With LAK, we obtain for TaNbP2 (space group P-6m2) a D(E) averaged from about 0.4 eV below to about 0.4 eV above EF of 0.170 states/eV per atom.
With PBE, we obtain for a neutral Si-site vacancy (next to 1 C) in Ge3Si2C (space group Cm) (cell size N_atoms = 36) a D(E) averaged from about 0.4 eV below to about 0.4 eV above EF of 0.201 states/eV per atom.
With r2SCAN+rVV10, we obtain for Pt2Ga3 (space group P-3m1) a D(E) averaged from about 0.4 eV below to about 0.4 eV above EF of 0.214 states/eV per atom.
Calculations on Sn on the In site in rock-salt indium phosphide (space group Fm-3m) (1/16 substitution) with PBE (remark: doubtful) yield a D(E) averaged from about 0.4 eV below to about 0.4 eV above EF of 0.483 states/eV per atom.
Calculations on InAlPSb (space group R3m) with LDA yield a D(E) averaged from about 0.4 eV below to about 0.4 eV above EF of 0.103 states/eV per atom.
Calculations on CSi3 (space group P3m1) with PBE yield a D(E) averaged from about 0.4 eV below to about 0.4 eV above EF of 0.207 states/eV per atom.
With PBEsol, we obtain for the (11-20) facet of hexagonal iron(II) telluride (6.0 Å slab) a D(E) averaged from about 0.4 eV below to about 0.4 eV above EF of 1.127 states/eV per atom, a spin polarization P close to the Fermi level of -42.64 % and a largest atomic spin magnetic moment of 1.878 μ_B.
With MS2, we obtain for Ta on the W site in tungsten digermanide (space group I4/mmm) (dopant: Ta, 20%) a D(E) averaged from about 0.4 eV below to about 0.4 eV above EF of 0.317 states/eV per atom.
Calculations on Al substituting for Si (site 1 of 4) in Co2PtNiSi4 (space group Pm) (12.5% Al) with r2SCAN yield a D(E) averaged from about 0.4 eV below to about 0.4 eV above EF of 0.277 states/eV per atom.
With PBE, we obtain for Sb on the Si site in Be2YNbSiGe (space group P3m1) (dopant: Sb, 11.1%) a D(E) averaged from about 0.4 eV below to about 0.4 eV above EF of 0.260 states/eV per atom.
With LAK, we obtain for Si2CSn (space group Cm) a D(E) averaged from about 0.4 eV below to about 0.4 eV above EF of 0.143 states/eV per atom.
With PBEsol, we obtain for Ag on the Au site in beta-Ti3Au (space group Pm-3n) (1/8 substitution) a D(E) averaged from about 0.4 eV below to about 0.4 eV above EF of 1.105 states/eV per atom.
Calculations on InAl3C3 (space group P-6m2) with PBE yield a D(E) averaged from about 0.4 eV below to about 0.4 eV above EF of 0.254 states/eV per atom.
With optB88-vdW, we obtain for a neutral Si-site vacancy in nickel monosilicide (space group Pmmn) (cell size N_atoms = 32) a D(E) averaged from about 0.4 eV below to about 0.4 eV above EF of 0.229 states/eV per atom.
With PBEsol, we obtain for Nb2CSn MAX phase a D(E) averaged from about 0.4 eV below to about 0.4 eV above EF of 0.479 states/eV per atom.
Calculations on As on the Si site in ScZnSi (space group P-6m2) (1/12 substitution) with PBE yield a D(E) averaged from about 0.4 eV below to about 0.4 eV above EF of 0.483 states/eV per atom.
With PBEsol, we obtain for B at a substitutional site in hcp silver (space group P63/mmc) (1/36 substitution) a D(E) averaged from about 0.4 eV below to about 0.4 eV above EF of 0.286 states/eV per atom.
With PBEsol, we obtain for Zn on the Al site (site 3 of 5) in NiCuAl5 (space group R3m) (1/20 substitution) a D(E) averaged from about 0.4 eV below to about 0.4 eV above EF of 0.385 states/eV per atom.
With LDA, we obtain for molybdenum mononitride (space group P63/mmc) a D(E) averaged from about 0.4 eV below to about 0.4 eV above EF of 0.421 states/eV per atom.
Calculations on the (11-20) facet of δ-AuSn (8.6 Å slab) with rev-vdW-DF2 yield a D(E) averaged from about 0.4 eV below to about 0.4 eV above EF of 0.450 states/eV per atom.
Calculations on WSiC2 (space group P3m1) with LDA yield a D(E) averaged from about 0.4 eV below to about 0.4 eV above EF of 0.343 states/eV per atom.
Calculations on MnP-type cobalt arsenide with PBEsol yield a D(E) averaged from about 0.4 eV below to about 0.4 eV above EF of 0.608 states/eV per atom and a largest atomic spin magnetic moment of 0.214 μ_B.
With WC, we obtain for a neutral Nb antisite on the Mo site in MoNbN2 (space group P-6m2) (cell size N_atoms = 36) a D(E) averaged from about 0.4 eV below to about 0.4 eV above EF of 0.421 states/eV per atom.
Calculations on Ir on the Ru site in LaRu4P12 (space group Im-3) (1/8 substitution) with PBEsol yield a D(E) averaged from about 0.4 eV below to about 0.4 eV above EF of 0.181 states/eV per atom.
Calculations on a neutral S vacancy (site 2 of 2) in NiGaS2Br2 (space group Pmm2) (24-atom cell) with r2SCAN yield a D(E) averaged from about 0.4 eV below to about 0.4 eV above EF of 0.228 states/eV per atom, a spin polarization P close to the Fermi level of 75.04 %, a net spin magnetic moment per cell of 4 μ_B and a largest atomic spin magnetic moment of 1.310 μ_B.
Calculations on BaCaAu2Si2 (space group Pmm2) with PBEsol yield a D(E) averaged from about 0.4 eV below to about 0.4 eV above EF of 0.564 states/eV per atom.
With LAK, we obtain for a neutral N interstitial in TaNb2N3 (space group P-6m2) (24-atom cell) (remark: doubtful) a D(E) averaged from about 0.4 eV below to about 0.4 eV above EF of 0.186 states/eV per atom.
With optB88-vdW, we obtain for a neutral Se antisite on the Pt site in PtSeTe (space group P3m1) (cell size N_atoms = 27) a D(E) averaged from about 0.4 eV below to about 0.4 eV above EF of 0.367 states/eV per atom.
Calculations on the (100) facet of PtNiGe2 (space group Pmn21) (5.4 Å slab) with PBEsol yield a D(E) averaged from about 0.4 eV below to about 0.4 eV above EF of 0.533 states/eV per atom.
Calculations on a neutral Pb-site vacancy in CaNi4PbSi2 (space group P-6m2) (cell size N_atoms = 32) with PBE yield a D(E) averaged from about 0.4 eV below to about 0.4 eV above EF of 0.597 states/eV per atom.
Calculations on Nb on the Sc site in ScHf5 (space group P-62m) (1/6 substitution) with r2SCAN yield a D(E) averaged from about 0.4 eV below to about 0.4 eV above EF of 0.749 states/eV per atom.
Calculations on A15 niobium-germanium (space group Pm-3n) with PBEsol (remark: doubtful) yield a D(E) averaged from about 0.4 eV below to about 0.4 eV above EF of 1.036 states/eV per atom.